r²SCAN+rVV10 predicts that a neutral gold-on-strontium antisite defect in AuCoNSr2 [P4/mmm] (30-atom cell) has a D(E) averaged from about 0.4 eV below to about 0.4 eV above E_F of 0.428 states/eV per atom. mBEEF predicts that Co2Pu [Fd-3m] (remark: doubtful) has a D(E) averaged from about 0.4 eV below to about 0.4 eV above E_F of 1.923 states/eV per atom, a DOS spin polarization near E_F of 83.76 % and a largest atomic spin magnetic moment of 5.489 μB. PBEsol gives a neutral Ge-on-Fe antisite (site 2 of 2) in MnFe6Ge [P-6m2] (24-atom cell) (remark: doubtful) a D(E) averaged from about 0.4 eV below to about 0.4 eV above E_F of 1.037 states/eV per atom, a DOS spin polarization near E_F of -13.08 %, a total magnetization of the cell of 13.93 μB and a largest atomic spin magnetic moment of 2.273 μB. r2SCAN gives a neutral tellurium vacancy (site 1 of 3) in Se5TaTe3W3 [P3m1] (48-atom cell) (remark: doubtful: the cells may differ in a second way, such as a distortion that only some of them made, so their differences needn't come from the stated change) a D(E) averaged from about 0.4 eV below to about 0.4 eV above E_F of 0.272 states/eV per atom. LDA predicts that Ta2W4PS9Se2 [P1] (far pair) has a D(E) averaged from about 0.4 eV below to about 0.4 eV above E_F of 0.450 states/eV per atom. HSE12 predicts that a neutral phosphorus vacancy in PPd8Zn2 [P4/mmm] (44-atom cell) has a D(E) averaged from about 0.4 eV below to about 0.4 eV above E_F of 0.406 states/eV per atom. PBEsol predicts that a neutral H interstitial in TiMo3C2N2 [P3m1] (32-atom cell) has a D(E) averaged from about 0.4 eV below to about 0.4 eV above E_F of 0.377 states/eV per atom, a DOS spin polarization near E_F of -3.48 %, a total magnetization of the cell of 1.46 μB and a largest atomic spin magnetic moment of 0.218 μB. HSE06 gives Bi substituting for Pb (site 2 of 2) in Pb6Se5 [C2/m] (1 in 18) (remark: doubtful: the cells may differ in a second way, such as a distortion that only some of them made, so their differences needn't come from the stated change) a D(E) averaged from about 0.4 eV below to about 0.4 eV above E_F of 0.186 states/eV per atom.